According to r2SCAN, monoclinic Ti5Nb2 in C2/c, No. 15 (remark: the magnetic order is undecided) has a magnetization M of 0.00 Bohr magnetons per atom.

At the r2SCAN level, Zr2SnC MAX phase in P63/mmc shows a magnetization M of 0.00 Bohr magnetons per atom.

According to r2SCAN, hexagonal TiFe6Ge6 in P6/mmm, No. 191 has a magnetization M of 0.00 Bohr magnetons per atom.

According to r2SCAN, orthorhombic CaAgSi2 in Cmcm, No. 63 has a magnetization M of 0.00 Bohr magnetons per atom.

At the r²SCAN+rVV10 level, zinc-blende CdSe in F-43m shows a magnetization M of 0.00 Bohr magnetons per atom.

According to r2SCAN, tetragonal PrNi2Ge2 in I4/mmm, No. 139 (remark: 4f moments left out) has a magnetization M of 0.00 Bohr magnetons per atom.

According to r2SCAN, monoclinic Sc6SiSe5 in C2/m, No. 12 has a magnetization M of 0.00 Bohr magnetons per atom.